DFT results

CdHgZnS3 (Cm) was studied in Stillinger-Weber (force field), where its shear modulus (Hill average) equals 26.81 GPa, its Young's modulus (Hill average) equals 71.06 GPa, its Poisson's ratio (Hill average) equals 0.325, its longitudinal speed of sound in a polycrystal equals 4.267 km/s, its transverse speed of sound in a polycrystal equals 2.172 km/s and its elastic Debye temperature equals 254.4 K.
As measured, PbS (Fm-3m) has a shear modulus of 32.6 GPa (galena), a Young's modulus of 83.3 GPa (galena, isotropic mean value for mineral), a C11 of 127 GPa (rock salt, 300 K), a C12 of 29.8 GPa (galena, single crystal, 298 K), a C44 of 25 GPa (galena, single crystal, 298 K) and a Poisson's ratio of 0.267 (isotropic-solid value). Within PBE, galena (PbS) is found to have a shear modulus (Hill average) of 29.57 GPa, a Young's modulus (Hill average) of 74.64 GPa, an elastic constant C11 of 122.0 GPa, an elastic constant C12 of 17.47 GPa, an elastic constant C44 of 19.81 GPa and a Poisson's ratio (Hill average) of 0.262.
Within MACE-MPA-0 (machine-learned potential), Al2PAs (Pmn2_1) is found to have a shear modulus (Hill average) of 39.90 GPa, a Young's modulus (Hill average) of 104.3 GPa, a Poisson's ratio (Hill average) of 0.308, a Vickers hardness (empirical estimate) of 6.024 GPa, a longitudinal speed of sound in a polycrystal of 6.891 km/s and a transverse speed of sound in a polycrystal of 3.632 km/s.
Within MACE-MPA-0 (machine-learned potential), Mg5Al3 (Amm2) is found to have a shear modulus (Hill average) of 17.48 GPa, a Young's modulus (Hill average) of 46.92 GPa, a highest zone-centre vibration of the computed cell of 257.2 cm⁻¹, an energy of mixing from Mg and Al in the P63/mmc structure of 10.38 meV/atom, a Poisson's ratio (Hill average) of 0.343 and a longitudinal speed of sound in a polycrystal of 5.920 km/s.
Within PET-MAD-S 1.6 (machine-learned potential), ZrSiC2 (Cm) is found to have a shear modulus (Hill average) of 57.25 GPa, a Young's modulus (Hill average) of 154.3 GPa, a highest zone-centre vibration of the computed cell of 884.7 cm⁻¹, a Poisson's ratio (Hill average) of 0.347, a longitudinal speed of sound in a polycrystal of 7.270 km/s and a transverse speed of sound in a polycrystal of 3.517 km/s.
Within Stillinger-Weber (force field), CdHg3Zn2Te6 (P1) is found to have a shear modulus (Hill average) of 17.06 GPa, a Young's modulus (Hill average) of 45.52 GPa, a highest zone-centre vibration of the computed cell of 259.8 cm⁻¹, an energy of mixing from Cd2ZnTe3 and Hg2ZnTe3 in the Cc structure of -0.056 meV/atom, a Poisson's ratio (Hill average) of 0.334 and a longitudinal speed of sound in a polycrystal of 3.128 km/s.
Na2K2HCl3 (I4/mmm) was studied in PBEsol, where its shear modulus (Hill average) equals 11.96 GPa, its Young's modulus (Hill average) equals 30.12 GPa, its highest zone-centre vibration of the computed cell equals 800.5 cm⁻¹, its Poisson's ratio (Hill average) equals 0.259, its longitudinal speed of sound in a polycrystal equals 4.377 km/s and its transverse speed of sound in a polycrystal equals 2.496 km/s.
Within PET-MAD-S 1.6 (machine-learned potential), Cd2HgS2Te (P3m1) is found to have a shear modulus (Hill average) of 14.90 GPa, a Young's modulus (Hill average) of 40.47 GPa, an elastic constant C11 of 71.88 GPa, an elastic constant C12 of 36.97 GPa, an elastic constant C13 of 32.54 GPa and an elastic constant C33 of 78.93 GPa.